| compound | space group | system | functional | remark | result |
|---|---|---|---|---|---|
| ordered Hf0.5Zr0.5Fe2 | F-43m, cubic | Mn_Fe, 1 in every 16 substituted | r²SCAN | - | near-Fermi-level density of states (DOS, window half-width ≈ 0.4 eV) 0.510 states/eV per atom; spin polarisation near the Fermi level 2.13 %; net spin magnetic moment per cell 28.84 μB; largest local spin magnetic moment μ_spin 2.841 μB |
| Ag3In(100) surface | Pmmn, orthorhombic | film 9.4 angstroms in thickness | r²SCAN+rVV10 | - | electron work function 4.5 eV |
| Gd3SbO3 | C2/m, monoclinic | - | HSE06 | not the ground state | largest local spin magnetic moment μ_spin 6.933 μB |
| In5Ga2Sn4 | C2/m, monoclinic | v_Sn⁰ (8-fold site), 33-atom supercell, elemental reference states | PET-MAD-S 1.6 (machine-learned potential) | - | formation enthalpy 0.1 eV |
| RbKCa2Sb2 | P4mm | Ba substituting for Rb, 1 in 4 | GGA-PBEsol | doubtful: the moment doesn't fit the electron count, so bands are partly filled on this k-mesh | net spin magnetic moment per cell 0.777 μB; largest local spin magnetic moment μ_spin 0.013 μB |
| HgZn5Se3Te3 | P3m1 | - | r²SCAN | - | calculated largest Eg near the Fermi energy 0.726 eV; calculated HOMO-LUMO gap 0.726 eV |
| ordered In0.5Al0.5Se | P-1, triclinic | - | HISS | - | calculated electronic band gap 1.0 eV |
| 6R-TaSe2 | R3m, rhombohedral | La_Ta (site 1 of 2), 1 in every 8 substituted | HSE06 | doubtful: it includes the strain energy of another functional's geometry | energy of substitution -0.3 eV |
| AgCu6(100) surface | Immm, orthorhombic | film 3.9 angstroms in thickness | LDA | doubtful: it includes the strain energy of another functional's geometry | specific surface energy 2.3 J/m^2 |
| ZrAuGa(11-20) surface | P6_3mc, hexagonal | film 6.5 angstroms in thickness | HSE06 | - | near-Fermi-level density of states (DOS, window half-width ≈ 0.2 eV) 0.739 states/eV per atom |
| Sc4Rh2Ga | R-3m | Al substituting for Ga, 1 in 4 | HSE06 | - | near-Fermi-level density of states (DOS, window half-width ≈ 0.4 eV) 0.426 states/eV per atom |
| VMnFeAl(110) surface | F-43m, cubic | film 4.0 angstroms in thickness | GGA-PBEsol | doubtful | electron work function 4.7 eV |
| FeSeS | P2_1/c, monoclinic | - | HSE12 | - | calculated largest Eg near the Fermi energy 2.756 eV; calculated HOMO-LUMO gap 2.756 eV |
| AgGa3Al | P6_3mc, hexagonal | v_Ag⁰, 40-atom supercell, elemental reference states | PET-MAD-S 1.6 (machine-learned potential) | - | formation enthalpy 0.4 eV |
| La2Au | Pnma, orthorhombic | - | HISS | - | near-Fermi-level density of states (DOS, window half-width ≈ 0.4 eV) 0.716 states/eV per atom |
| Co8Al7W | Cmmm, orthorhombic | intermediate defect pair | PBEsol+DMFT | - | largest long-lived d-shell local moment in the paramagnetic state 0.342 μB; highest instantaneous on-site magnetic moment of the d electrons 1.394 μB |
| PbO2 | Pnma, orthorhombic | - | GGA-PBEsol | doubtful: the average over energy may be far from the value at the Fermi level itself, and can even change the other way | near-Fermi-level density of states (DOS, window half-width ≈ 0.4 eV) 0.573 states/eV per atom |
| AgCu8Se6 | R-3 | neutral Cu vacancy (7-fold site), 30-atom cell | r²SCAN | - | avg. 1NN radial relaxation around the defect (+ outward, − inward) -0.229 Å; maximum atomic displacement in the host lattice 0.537 Å |
| Li2AlGaTe4 | I-4, tetragonal | - | r²SCAN+D3(BJ) | - | hole eff. mass (directional harmonic avg.) 0.420 m_e |
| Ba3InSe4Br | Fmmm, orthorhombic | - | DD-r²SCANH | - | calculated largest Eg near the Fermi energy 3.839 eV; calculated HOMO-LUMO gap 3.839 eV |
| wurtz-stannite Cu2ZnSiS4 | - | As_Si, 1 in every 4 substituted | GGA-PBEsol | doubtful: the moment doesn't fit the electron count, so bands are partly filled on this k-mesh | net spin magnetic moment per cell 0.712 μB; largest local spin magnetic moment μ_spin 0.084 μB |
| Au3Bi5Sb | P31m | (10-10) surface, 11.7 Å film | r²SCAN | doubtful: it includes the strain energy of another functional's geometry | specific surface energy 0.4 J/m^2 |
| RuIr2Cu2Al4 | C2, monoclinic | Au_Ru, 1 in every 4 substituted | OFR2 | doubtful: it includes the strain energy of another functional's geometry | energy of substitution 0.1 eV |
| MoAl5 | R-3c, rhombohedral | Si_Al (next to 9 Al and 3 Mo), 1 in every 40 substituted | GAM | - | near-Fermi-level density of states (DOS, window half-width ≈ 0.4 eV) 0.294 states/eV per atom |